Simulation summary

When 2H-WSe2 (P63/mmc) with a substitutional As_Se density of 5.0×10²⁰ cm⁻³ (1.56% of the Se sublattice) (layered bulk, neutral dopants in a periodic supercell, undoped r2SCAN+rVV10 lattice parameters, without SOC) is calculated with r2SCAN on r2SCAN+rVV10 geometries (remark: the same calculation in HSE06 missed its lab check; the sampled k-points may miss some valleys), the m*_h,opt of the undoped host at matched carrier density with jellium compensation is 0.889 m0 and the unscreened ħω_p (undoped host, same hole concentration in jellium) is 0.884 eV.
We ran RPBE-D3//r2SCAN+rVV10 on Zr(NEt2)4 adsorbed on α-cristobalite SiO2(101) with 4.9 single silanols per nm² (coverage 0.61 × 10¹⁴ cm⁻², molecular state) (remark: the same calculation in r2SCAN+rVV10 missed its lab check; at best metastable, as a reacted form is lower in r2SCAN+rVV10) and found that its binding energy to the surface (negative if bound) is -1.10 eV.
We ran transition-state theory on PBE0-D3(BJ) on the gas-phase reaction Al(NiPr2)3 → Al(NHiPr)(NiPr2)2 + propene (remark: not checked against measurements) and found that its log10 of the high-pressure-limit unimolecular rate constant k∞ in s⁻¹ at 200 °C is -16.3, its log10 of the high-pressure-limit unimolecular rate constant k∞ in s⁻¹ at 300 °C is -11.2 and its log10 of the high-pressure-limit unimolecular rate constant k∞ in s⁻¹ at 400 °C is -7.6.
We ran HSE06 on r2SCAN geometries on an In atom (bonded to 5 O at 2.07 to 2.38 Å) in amorphous phase of InGaZnO4 (270 K/ps quench) (undefected host, quenched structure no. 7) (remark: such values missed their lab check, which had only other elements; a learned potential made the glass) and found that its ¹¹⁵In NQCC (C_Q) is 402 MHz.
We ran PBE0-D3(BJ) on the gas-phase reaction ReF6 + H2O → ReF5(OH) + HF (remark: spin-orbit coupling is treated only roughly) and found that its absolute value of the TS imaginary frequency is 486 cm-1, its TS O-H bond distance (cleaving bond) is 1.294 Å, its TS Re-F bond distance (cleaving bond) is 2.187 Å, its d_TS(F-H), forming bond is 1.054 Å and its d_TS(Re-O), forming bond is 2.000 Å.
We ran r2SCAN+rVV10//rev-vdW-DF2 on CH3CH(CH3)OH* → CH3CH(CH2)OH* + H* on Ru(0001) (remark: the same calculation in rev-vdW-DF2 missed its lab check) and found that its E_TS − E_IS, with the adsorbed reactant as initial state is 0.57 eV and its E_a,app (from the gas-phase reactant) is -0.54 eV.
We ran rev-vdW-DF2//r2SCAN+rVV10 on WF6 adsorbed on a full inhibitor layer of aniline (bound by aniline + OH* → C6H6N* + H2O; 4.5 per nm²) on amorphous Al2O3 with 7.2 OH per 100 Å² of surface (surface cell area 1.11 nm²) (remark: not checked against measurements; one patch of a glass that a learned potential made; the slab has a lower form) and found that its adsorption energy of the intact molecule, negative when bound is -0.26 eV.
We ran ωB97M-V//ωB97X-D3(BJ) on gaseous Mn(allyl) (name: (allyl)manganese) (remark: the quintet is spin-contaminated, so the true gap may differ much) and found that its ΔE_elec (quintet minus septet) is 0.16 eV.
When Mo self-diffusion along the Σ13 (510)[001] symmetric tilt grain boundary in bcc Mo is calculated with RPBE (remark: the same calculation in r2SCAN missed its lab check), the E_m^vac along [001] for Mo is 1.03 eV, the E_m^vac along [1-50] for Mo is 2.55 eV and the activation energy for Mo self-interstitial migration along [001] is 0.46 eV.
When the gas-phase dissociative electron attachment e⁻ + PdMe2 → PdMe + CH3⁻ is calculated with PBE0-D3(BJ)//ωB97X-D3(BJ) (remark: not checked against measurements), the 0 K thermochemical threshold energy is 2.16 eV.
When CH3NHCHCH2* → CH3NHCCH2* + H* on Ni(111) is calculated with rev-vdW-DF2 (remark: this method missed its lab check), the E_TS − E_IS, with the adsorbed reactant as initial state is 0.60 eV and the E_a,app (from the gas-phase reactant) is -0.94 eV.
When vacancy-mediated migration of Cu in TaN (No. 187) (substitutional on the N site, paired with V_N) is calculated with optB86b-vdW on r2SCAN geometries (remark: not checked against measurements; activation energies built on it missed their lab check), the E_m in the (001) plane is 3.03 eV, the upper bound on the barrier to 3D long-range migration, E_m is 5.57 eV and the peak energy of the highest impurity–vacancy exchange step, measured from the most strongly bound impurity–vacancy pair is 0.71 eV.
We ran harmonic transition-state theory on rev-vdW-DF2 on the reaction TiCp(NH)* → Ti(NH)* + (Cp)* on N/Ti-terminated TiN(100) (remark: this method missed its lab check on barriers) and found that its log10 k_fwd (s⁻¹) at 200 °C is -7.6, its log10 k_fwd (s⁻¹) at 300 °C is -3.9, its log10 k_fwd (s⁻¹) at 400 °C is -1.3 and its log10(k_rev/s⁻¹) at 300 °C, per site at unit coverages is 11.2.
We ran optB86b-vdW on a 5-layer stack of WSe2 in AbA BcB CaC AcA CaC stacking (stacking notation starts at the bottom, capitals mark anions) (remark: not checked against measurements) and found that its a (constrained to the monolayer lattice constant a_ML) is 3.297 Å, its E_b per interface is 25.13 meV/Å², its Δφ (electrostatic potential in vacuum, above minus below) is -101.6 mV and its P_2D (out of plane, positive upward) is -0.900 pC/m.
We ran rev-vdW-DF2 on the reaction Si2H6* → 2 SiH3* on Si-terminated CoSi2(111) precovered with 16.1 Si per nm² (1.12 nm² cell) and found that its Si–Si distance at the transition state (breaking bond) is 2.67 Å, its abs(ν_imag) at the TS, rigid slab is 275 cm-1, its net charge on the adsorbate at the saddle point (Bader partitioning) is 0.06 e and its ZPE correction to the forward barrier is -0.09 eV.
When C/W2N(001) (single adatom, clean surface, tetragonal β-Mo2N structure type) is calculated with RPBE (remark: not checked against measurements; the adatom is metastable, as it's lower once it enters or rearranges the surface; the surface is metastable, as it has a lower form), the adsorption energy relative to the free atom (negative = bound) is -7.393 eV.